First-principles data

(001) monoclinic ordered PbS$_{0.5}$Te$_{0.5}$ surface (C2/m, #12), 7.2 Å film by HSE06 → mean NN distance 2.882 angstrom, slab thickness between the outermost nuclei 6.092 angstrom, shortest nearest-neighbor distance 2.805 angstrom